First-principles data

Sb on the Zr site (Sb$_{\mathrm{Zr}}$) in TiZrTe$_4$ (P2/m) (1/4 substitution) was studied in HSE06 (remark: doubtful: it includes the strain energy of another functional's geometry), where its substitution energy equals 3.25 eV. Within HSE06, As on the Sb site (As$_{\mathrm{Sb}}$) in permingeatite (Cu$_3$SbSe$_4$) (1/4 substitution) (remark: doubtful: it includes the strain energy of another functional's geometry) is found to have a substitution energy of 0.42 eV.